Calculated properties

Calculations on Br atom transfer from adsorbed MoBr2 to the Si-terminated Mo3Si(110) surface, leaving MoBr* with harmonic transition-state theory on RPBE//rev-vdW-DF2 yield a log₁₀ of the forward rate constant kf (s⁻¹) at 200 °C of 10.5, a log₁₀ of the forward rate constant kf (s⁻¹) at 300 °C of 10.9, a log₁₀ of the forward rate constant kf (s⁻¹) at 400 °C of 11.2 and a base-10 logarithm of the per-site reverse rate constant in s⁻¹ at 300 °C and unit coverages of 10.9.
Calculations on the reaction Co(tmeda)(C2H5)Cl* + H* → Co(tmeda)Cl* + C2H6* on Al/Co-terminated CoAl(110) (tmeda: tetramethylethylenediamine) with harmonic transition-state theory on RPBE//rev-vdW-DF2 (remark: the program warned about an electronic state) yield a log10 of the forward reaction rate per site in s⁻¹ at unit coverages and 200 °C of 0.3, a log10 of the forward reaction rate per site in s⁻¹ at unit coverages and 300 °C of 2.6, a log10 of the forward reaction rate per site in s⁻¹ at unit coverages and 400 °C of 4.2 and a base-10 logarithm of the per-site reverse rate constant in s⁻¹ at 300 °C and unit coverages of -11.3.
With harmonic transition-state theory on optB88-vdW//rev-vdW-DF2, we obtain for the reaction CH2CH* → CH2C* + H* on Si-terminated CoSi2(111) (remark: the same calculation in rev-vdW-DF2 missed its lab check on barriers) a log₁₀ of the forward rate constant kf (s⁻¹) at 200 °C of 2.7, a log₁₀ of the forward rate constant kf (s⁻¹) at 300 °C of 4.7, a log₁₀ of the forward rate constant kf (s⁻¹) at 400 °C of 6.1 and a base-10 logarithm of the per-site reverse rate constant in s⁻¹ at 300 °C and unit coverages of 8.4.
With harmonic transition-state theory on r2SCAN+rVV10//rev-vdW-DF2, we obtain for the surface reaction SiF2I2* → SiF2I* + I* on the Ni-terminated δ-Ni2Si(100) surface (axes b < a < c) (remark: the same calculation in rev-vdW-DF2 missed its lab check on barriers) a log₁₀ of the forward rate constant kf (s⁻¹) at 200 °C of 9.8, a log₁₀ of the forward rate constant kf (s⁻¹) at 300 °C of 10.3, a log₁₀ of the forward rate constant kf (s⁻¹) at 400 °C of 10.6 and a log10 of the reactive sticking coefficient at 300 °C of 0.0.
Calculations on the surface reaction SiICH2CHCH2* → SiCH2CHCH2* + I* on the Si-terminated IrSi(011) surface (axes b < a < c) with harmonic transition-state theory on rev-vdW-DF2 (remark: this method missed its lab check on barriers) yield a log₁₀ of the forward rate constant kf (s⁻¹) at 200 °C of 7.4, a log₁₀ of the forward rate constant kf (s⁻¹) at 300 °C of 8.3, a log₁₀ of the forward rate constant kf (s⁻¹) at 400 °C of 9.0 and a base-10 logarithm of the per-site reverse rate constant in s⁻¹ at 300 °C and unit coverages of 9.0.
With harmonic transition-state theory on rev-vdW-DF2, we obtain for H loss from cyclo[CCH(O)CHCHCH]* to the surface, giving cyclo[CCCH(O)CHCH]* + H*, on Ru(10-15) (remark: this method missed its lab check on barriers) a log₁₀ of the forward rate constant kf (s⁻¹) at 200 °C of 9.0, a log₁₀ of the forward rate constant kf (s⁻¹) at 300 °C of 9.8, a log₁₀ of the forward rate constant kf (s⁻¹) at 400 °C of 10.3 and a base-10 logarithm of the per-site reverse rate constant in s⁻¹ at 300 °C and unit coverages of 7.0.
With harmonic transition-state theory on r2SCAN+rVV10//rev-vdW-DF2, we obtain for the reaction Ir(CH2CHCHCH2)(Cp)* + O* → Ir(CH2CHCCH2)(Cp)* + OH* on Ir(211) (remark: the same calculation in rev-vdW-DF2 missed its lab check on barriers; the barrier may be far too high, as the path may not begin at the reactant's lowest pose) a log10 of the forward reaction rate per site in s⁻¹ at unit coverages and 200 °C of -12.7, a log10 of the forward reaction rate per site in s⁻¹ at unit coverages and 300 °C of -8.0, a log10 of the forward reaction rate per site in s⁻¹ at unit coverages and 400 °C of -4.8 and a base-10 logarithm of the per-site reverse rate constant in s⁻¹ at 300 °C and unit coverages of -17.1.
With harmonic transition-state theory on rev-vdW-DF2, we obtain for the surface reaction CH3CH* → CH2CH* + H* on the Si-terminated PtSi(011) surface (axes b < a < c) (remark: this method missed its lab check on barriers) a log₁₀ of the forward rate constant kf (s⁻¹) at 200 °C of 9.9, a log₁₀ of the forward rate constant kf (s⁻¹) at 300 °C of 10.4, a log₁₀ of the forward rate constant kf (s⁻¹) at 400 °C of 10.8 and a base-10 logarithm of the per-site reverse rate constant in s⁻¹ at 300 °C and unit coverages of 4.5.